DFT results

compound; space group; case; functional; result
CaCdI₄; C2/m; -; r²SCAN+D3(BJ); reciprocal of the direction-averaged inverse hole effective mass 0.769 m₀
Ca3PdIn3Ge2; P-62m; -; r2SCAN; "unit-cell edge length a 7.350 Å; unit-cell edge length c 4.421 Å; mass density 5.752 g/cc; average distance from each atom to its closest neighbor 2.914 Å; shortest interatomic distance d_min 2.833 Å"
Ni6Sb; P4/mmm; Co substituting for Ni (site 2 of 3), 1 in 24; r2SCAN; substitutional energy -0.1 eV
Pt5Cu7; C2/m; neutral O interstitial, 36-atom cell, Pt-rich; MACE-MPA-0 (machine-learned potential); energy of formation 0.6 eV
Pd₆S; P3̄1c; neutral palladium self-interstitial, 42-site supercell, μ_Pd at the Pd-rich limit; SevenNet-l3i5 (machine-learned potential); energy of formation 2.4 eV
L10 AuCu; P4/mmm; Cd substituting for Au, 1 in 16; optB88-vdW; electronic DOS in a window of about ±0.4 eV centered on the Fermi energy 0.286 states/eV per atom
W2IrRh; -; (110) film, about 8 Å thick; PBEsol+DMFT; "largest screened d-shell local moment in the paramagnetic phase 0.080 Bohr magnetons; largest equal-time local magnetic moment of any d shell 1.263 Bohr magnetons; ratio of the quasiparticle effective mass to the band mass 1.029"
W₂Ru₅Ir; I4/mmm; -; r2SCAN; "unit-cell edge length a 5.430 Å; unit-cell edge length c 7.667 Å"